Simulation summary

r2SCAN meta-GGA gives an In atom (bonded to 5 O; 3.56 Å from the defect) at an O vacancy holding two H (charge 0; as two H on metals; the missing O was bonded to 1 In and 2 Ga; nearest metals Ga at 2.0 Å, Ga at 2.2 Å, In at 2.7 Å, In at 3.4 Å and In at 3.6 Å) in amorphous InGaZnO_x (In/Ga/Zn molar ratio 3/1/1) (remark: not checked against measurements; a learned potential made the glass; with the core hole its sign may differ) an initial-state contribution to the In 1s binding energy shift from the average over In atoms in the defect-free film of -0.16 eV and an In 1s binding energy shift without final-state effects, relative to the same atom in the absence of the defect of 0.16 eV.

LAK on r²SCAN geometries gives an O atom (bonded to 2 In and 1 Ga at 1.80 to 2.11 Å) in amorphous InGaZnO_x (In/Ga/Zn molar ratio 1/2/1) (quenched, defect-free, sample ID 7) (remark: such values missed their lab check; a learned potential made the glass) an electric quadrupole coupling constant C_Q of the O-17 nucleus of 4.81 MHz.

DFT (PBEsol) gives planar-constrained hexagonal h-GaN with 8.33% of the cations replaced by Be and 8.33% by Sn (zero stress, one Ga40Be4Sn4N48 special quasirandom structure (SQS)) (remark: not checked against measurements) a unit-cell edge length a of 3.291 Å and a c-axis lattice parameter of 4.813 Å.

r2SCAN meta-GGA gives an O atom (bonded to 4 In; 3.84 Å from the defect) at interstitial H (charge -1; as H on metal; nearest metals In at 1.8 Å, In at 2.0 Å, In at 2.9 Å, In at 3.1 Å and In at 3.1 Å) in non-crystalline In2O3 (remark: such values missed their lab check; a learned potential made the glass; usually not the lowest form at this charge; includes a lasting rearrangement of the glass) an electric quadrupole coupling constant C_Q of the O-17 nucleus of 1.23 MHz and an electric field gradient asymmetry parameter of 0.57.

ωB97M-V/SMD//B3LYP-D4 gives the aqueous Si–Ge oxidation reaction between H2O2 and the SiH2(GeH3)–GeH3 molecular cluster model of SiGe (stepwise oxidation mechanism, 2 additional explicit waters, etchant concentration 1 mol/L) (remark: this method missed its lab check) an electronic complexation energy (reactant complex minus separated reactants) of -22.2 kJ/mol, an electronic energy of the first transition state (Si–O bond formation with 2 hydrogen transfers) with respect to the isolated reactants of 70.1 kJ/mol, an electronic energy of the adduct intermediate relative to the separated reactants of 72.2 kJ/mol, a ΔE_TS2 vs. isolated reactants, Ge-O formation + Si-Ge scission + O-O scission + H transfer of 92.3 kJ/mol and an electronic energy of the post-reactive complex measured from the reactants at infinite separation of -452.1 kJ/mol.

r²SCAN ΔSCF on r²SCAN+rVV10 geometries predicts that a C atom (in C6H18MoN3; bonded to 3 H and N; one of 6 alike) of the adsorbed product of the step O-H* + Mo(NMe2)4 → O-Mo(NMe2)3* + HNMe2 on hydroxylated α-cristobalite SiO2(101) (single silanols, 4.9 OH/nm²) (surface concentration Γ = 0.61 nm⁻²) (remark: not checked against measurements; the product may have lower forms) has a C 1s core-level BE shift referenced to C bonded to 3 H and N in the isolated Mo(NMe2)4 precursor of 0.38 eV, an initial-state part of the C 1s shift (relative to C bonded to 3 H and N in gaseous Mo(NMe2)4) of 0.84 eV and a final-state (screening) part of the C 1s shift (relative to C bonded to 3 H and N in gaseous Mo(NMe2)4) of -0.46 eV.

r²SCAN+rVV10 gives (111)-oriented polar orthorhombic ZrO2 (space group Pca2_1) between short-circuited (0001)-oriented ruthenium electrodes (6 cation planes thick, hcp Ru strained to fit the film, abrupt single-domain model, polarization counted from cubic fluorite, with 1/2 O removed and 1/2 F added for each outermost cation at its top interface, polarized away from the top interface) (remark: not checked against measurements) a zero-field OOP polarization of the mid-film geometry (ref. cubic fluorite) of 37.3 μC/cm², an electric displacement field at the center of the film of 38.8 μC/cm², an out-of-plane lattice strain in the center of the film relative to bulk under the same in-plane strain of -0.1 % and an average out-of-plane polar displacement of cations relative to anions in the bulk of 0.17 Å.

HSE06 ΔSCF on r²SCAN+rVV10 geometries gives a surface O atom (bonded to Mg, and to C of the adsorbate; 2.0 Å above the adsorbate-free surface's top heavy atom) beside intact adsorbed Mo(CO)6 on clean MgO(100) surface (surface concentration Γ = 0.71 nm⁻²) (remark: its lab check passed, but had no case like this; a bond of the surface opens) an O 1s binding energy (referenced to the vacuum level of the adsorbate-free surface, calibrated to one measured line) of 535.77 eV and an O 1s CLS relative to the substrate component of 2.07 eV.

r2SCAN meta-GGA predicts that P on Si's site at the C core of the Frank partial of vacancy type in SiC [P63mc] (4H polytype, Burgers vector 1/4[0001], line along ⟨11-20⟩, fault plane (0001), lowest core structure found, one defect per 12.3 Å of line) (remark: this method missed its lab check in Si) has a dislocation binding energy for a Fermi level 0.57 eV above the valence band maximum, positive if attractive of 0.62 eV and a dislocation binding energy for a Fermi level 1.74 eV above the valence band maximum, positive if attractive of 0.62 eV.

PBEsol on HSE06+D3(BJ) geometries gives an O vacancy (charge +2; 4.2 Å into the amorphous HfO2 from the interface; nearest its centre are O at 1.8 Å, Hf at 2.3 Å and Hf at 2.4 Å) in a stack of amorphous HfO2 on monolayer MoS2 (remark: atoms' shifts narrowly missed their lab check; one small model of the interface) a change in initial-state O 1s binding energy caused by the defect at one atom 1.8 Å from its centre of 1.02 eV, a change in initial-state Hf 4f binding energy caused by the defect at one atom 2.3 Å from its centre of 0.48 eV, a change in initial-state Hf 4f binding energy caused by the defect at one atom 2.4 Å from its centre of 0.53 eV, a defect-induced initial-state O 1s binding-energy shift for one atom 2.4 Å from the defect center (lower-valued of 2 site types at that distance) of 0.51 eV, a defect-induced initial-state O 1s binding-energy shift for one atom 2.4 Å from the defect center (higher-valued of 2 site types at that distance) of 0.83 eV and a change in initial-state Hf 4f binding energy caused by the defect at one atom 2.5 Å from its centre of 0.73 eV.

ωB97M-V/SMD//B3LYP-D4 predicts that the reaction of the OH⁻ anion with InCl2(H2O)–PH2 (model compound for InP) that cleaves the In–P linkage in water (3 extra explicit H2O, [etchant] = 1 M, hydrolysis pathway) (remark: this method missed its lab check; includes the metal's uptake of water; the metal may hold too few waters) has a Gibbs free energy change from the separated reactants to the product complex at 25 °C of -19.6 kJ/mol.

harmonic transition-state theory on optB88-vdW//rev-vdW-DF2 gives the reaction SiH2Cl2* → SiH2Cl* + Cl* on Ni-terminated δ-Ni2Si(100) (axes b < a < c) precovered with 2.9 CH2CHCH2 per nm² (surface cell area 1.05 nm²) (remark: the same calculation in rev-vdW-DF2 missed its lab check on clean surfaces' barriers; the layer rearranges into a higher form than its reference, and a lower one may exist) a lg(k_fwd/s⁻¹) at 200 °C of 2.4, a lg(k_fwd/s⁻¹) at 300 °C of 4.3, a lg(k_fwd/s⁻¹) at 400 °C of 5.6, a log10 of the reverse rate constant in s⁻¹ at 300 °C, per site at unit coverages of 2.4 and a log10 of the reactive uptake coefficient at 300 °C, excluding site blocking by the layer of -2.4.

r²SCAN+rVV10//rev-vdW-DF2 gives Si2Cl6 decomposition (Si2Cl6* → 2 SiCl3*) on Si-terminated NiSi2(111) predosed with 5.2 CH2CHCH2 per nm² (surface cell area 1.15 nm²) (remark: the same calculation in rev-vdW-DF2 missed its lab check on clean surfaces' barriers; the layer has a lower arrangement that the search missed; the barrier may be too high, as the path starts above the reactants' lowest state; the surface itself rearranges; the layer rearranges into a higher form than its reference, and a lower one may exist; the search may have missed a lower arrangement of the layer; the barrier may be too low, as DFT didn't follow the whole path) a transition-state energy referenced to the vapor-phase reactant of 5.99 eV.

r2SCAN meta-GGA gives Ag replacing Zn in rhombohedral IGZO [No. 160] (ordered cell, defect charge +1) an off-center displacement of Ag of 0.15 Å.

RPBE//rev-vdW-DF2 gives the dissociation of adsorbed CH3CH(CH3)OH into adsorbed CH3CH(CH3)O and H on PF3-precovered Ru(0001) (2.9 PF3 per nm²) (surface cell area 1.02 nm²) (remark: any barrier to entering the layer is left out) a transition-state energy referenced to the vapor-phase reactant of 0.96 eV.

DFT (PBEsol) gives Si diffusion along the fcc-Al (001) Σ5 twist grain boundary (remark: the same calculation in r2SCAN missed its lab check) an Ea along [310], with any defect formation energy included of 0.93 eV, an Ea along [-130], with any defect formation energy included of 0.81 eV, an activation energy in the easiest direction minus the bulk value of -0.47 eV and a difference between grain-boundary and bulk activation energies plus segregation energy (lowest-barrier direction) of -0.66 eV.